Computed values

| Crystal | Case | Theory | Remark | Bond distance R(F–Xe) [Å] | F(adsorbate)-Ti(surface) bond distance [Å] | Height h above the top non-H atom of the adsorbate-free slab [Å] |
|---|---|---|---|---|---|---|
| bare TiO2 anatase (101) surface | F atom (bonded to Xe, and to Ti of the surface) of intact adsorbed XeF2, coverage 0.86 × 10¹⁴ cm⁻² | r2SCAN+rVV10 | at best metastable, as a reacted form is lower | 2.07 | 2.17 | 1.3 |